Computed values

## ScIrTe (scandium iridium telluride) (Pnma), (1 0 1) surface plane
r2SCAN+rVV10 results
specific surface energy: 0.9 J/m2

## CuScS2 (copper scandium sulfide) (Pnma), (0 0 1) surface plane
r2SCAN meta-GGA results
specific surface energy: 0.6 J/m2

## (0 0 1) ordered CdSb0.25P0.75 surface (Pc)
r2SCAN+rVV10 results
specific surface energy: 0.7 J/m2

## NiSnO3 (nickel tin oxide) (R3c), (11-23) surface plane
r2SCAN+U results
remark: may be polar
specific surface energy: 1.7 J/m2

## (1 0 0) Sn2Ba6NH surface (Fm-3m)
r2SCAN meta-GGA results
specific surface energy: 0.6 J/m2

## V-Mo compound V2Mo (P-3m1), (21-30) surface plane
r2SCAN meta-GGA results
specific surface energy: 3.0 J/m2

## (1 2 0) Sb3AsO6 surface (P2_1)
r2SCAN+rVV10 results
specific surface energy: 0.3 J/m2

## Bi8TiF6 (bismuth titanium fluoride) (P1), (1 0 -1) surface plane
r2SCAN meta-GGA results
specific surface energy: 0.1 J/m2

## (1 1 0) TeSeO4 surface (P4_2/n)
r2SCAN+rVV10 results
specific surface energy: 0.5 J/m2

## ReRuB2 (rhenium ruthenium boride) (P-6m2), (10-10) surface plane
r2SCAN meta-GGA results
specific surface energy: 2.9 J/m2

## NaPrSnS3 (sodium praseodymium tin sulfide) (P3m1), (0001) surface plane
r2SCAN+rVV10 results
remark: may be polar
specific surface energy: 0.4 J/m2

## (1 1 0) Ti4ON4 surface (I4/m)
r2SCAN meta-GGA results
specific surface energy: 1.6 J/m2

## (0001) Ta2CAs2 surface (R-3m)
r2SCAN+rVV10 results
specific surface energy: 0.7 J/m2

## Ba-Mg-Zn compound BaMgZn4 (P6/mmm), (10-12) surface plane
r2SCAN meta-GGA results
specific surface energy: 0.8 J/m2

## Pt3Si2 (platinum silicide) (P2_1/m), (1 0 1) surface plane
r2SCAN meta-GGA results
specific surface energy: 1.2 J/m2

## Pt-Bi compound PtBi2 (P31m), (0001) surface plane
r2SCAN+rVV10 results
specific surface energy: 0.4 J/m2

## Sr-Au-Zn compound SrAu4Zn (P-6m2), (11-21) surface plane
r2SCAN meta-GGA results
specific surface energy: 0.8 J/m2

## Ba2Ta2O7 (Cmcm), (010) surface
r2SCAN meta-GGA results
specific surface energy: 0.4 J/m2

## ScAs (scandium arsenide) (P6_3/mmc), (10-10) surface plane
r2SCAN meta-GGA results
specific surface energy: 1.1 J/m2

## (0 1 1) ordered FeSe1.5S0.5 surface (Pmn2_1), NSP calculation
r2SCAN+rVV10 results
remark: may be polar
specific surface energy: 1.3 J/m2

## LiCaO (lithium calcium oxide) (P4_2/mmc), (1 0 0) surface plane
r2SCAN meta-GGA results
remark: perhaps lowered by a distortion
specific surface energy: 0.4 J/m2

## (1 1 1) wolframite-type MoMgO4 surface (P2/c)
r2SCAN meta-GGA results
specific surface energy: 0.8 J/m2

## (01-15) Ge2Si2IBr surface (P3m1)
r2SCAN+rVV10 results
remark: perhaps lowered by a distortion
specific surface energy: 0.6 J/m2

## (01-18) ScYLiNaSeS3 surface (R3m)
r2SCAN meta-GGA results
specific surface energy: 0.5 J/m2